Simulation summary

* dysprosium-doped wurtzite GaN (16.7% of cation sites), stress-free, one quasi-random Ga40Dy8N48 cell, lowest unconstrained path found for polarization reversal in 48 formula units: DFT-r2SCAN (remark: not checked against measurements) polarisation switching barrier 87.9 meV per formula unit
* Y-doped polar orthorhombic ZrO₂ (Pca2₁) with Y on 6.25% of cation sites and charge-compensating vacancies on 1.56% of O sites, (111) film at +2% biaxial strain, one quasi-random Zr30Y2O63 cell, uniform polarization reversal with oxygen crossing the cation planes, through Pbcm: DFT (LDA) (remark: not checked against measurements) polarisation switching barrier 151.8 meV per formula unit, energy of the polarization-reversed state with respect to the starting state, for a fixed dopant arrangement -2.8 meV per formula unit, c-axis spontaneous polarization, half the polarization change on switching 70.5 μC cm⁻²
* La,Ga-codoped polar orthorhombic (Pca2_1) Hf₀.₅Zr₀.₅O₂ with La on 3.12% and Ga on 3.12% of the cation sites and compensating vacancies on 1.56% of the O sites, stress-free, one quasi-random Hf15Zr15LaGaO63 cell, uniform polarization reversal with oxygen crossing the cation planes, through Pbcm: r2SCAN+rVV10 (remark: not checked against measurements) polarisation switching barrier 138.4 meV per formula unit, energy of the polarization-reversed state with respect to the starting state, for a fixed dopant arrangement 1.6 meV per formula unit, c-axis spontaneous polarization, half the polarization change on switching 66.8 μC cm⁻²
* AlN (wurtzite), Zn content 6.25% and W content 2.08% of cation sites, stress-free, one quasi-random Al44Zn3WN48 cell, uniform polarization reversal through the layered hexagonal structure: DFT-PBEsol (remark: not checked against measurements) polarisation switching barrier 176.5 meV per formula unit, energy of the polarization-reversed state with respect to the starting state, for a fixed dopant arrangement -5.3 meV per formula unit, c-axis spontaneous polarization, half the polarization change on switching 132.1 μC cm⁻²
* polar orthorhombic (Pca21) HfO2 with Ca on 3.12% of the cation sites and compensating vacancies on 1.56% of the O sites, (001) film at -1% biaxial strain, one quasi-random Hf31CaO63 cell, uniform polarization reversal with oxygen crossing the cation planes, through Pbcm: DFT (LDA) (remark: not checked against measurements) polarisation switching barrier 157.5 meV per formula unit, energy of the polarization-reversed state with respect to the starting state, for a fixed dopant arrangement -0.2 meV per formula unit, c-axis spontaneous polarization, half the polarization change on switching 66.0 μC cm⁻²
* La/Ta co-substituted Pca2₁ ZrO₂ (La on 3.12% of cation sites, Ta on 3.12% of cation sites), stress-free, one quasi-random Zr30LaTaO64 cell, uniform polarization reversal with the polar and spacer layers swapping roles: DFT-r2SCAN (remark: not checked against measurements; the saddle didn't fully converge; another path to the same state is lower) polarisation switching barrier 64.6 meV per formula unit
* W-doped polar orthorhombic (Pca2_1) Hf₀.₅Zr₀.₅O₂ with W on 6.25% of the cation sites and compensating vacancies on 3.12% of the cation sites, stress-free, one quasi-random Zr15Hf14W2O64 cell, uniform polarization reversal through the tetragonal structure: DFT-PBEsol (remark: not checked against measurements; the tetragonal structure is distorted) polarisation switching barrier 47.0 meV per formula unit, energy of the polarization-reversed state with respect to the starting state, for a fixed dopant arrangement 1.8 meV per formula unit, c-axis spontaneous polarization, half the polarization change on switching 54.9 μC cm⁻²
* Al-doped polar orthorhombic Hf₀.₅Zr₀.₅O₂ (Pca2₁) with Al on 6.25% of cation sites and charge-compensating vacancies on 1.56% of O sites, (001) film at -2% biaxial strain, one quasi-random Hf15Zr15Al2O63 cell, lowest unconstrained path found for polarization reversal in 32 formula units: DFT-PBEsol (remark: not checked against measurements) polarisation switching barrier 31.8 meV per formula unit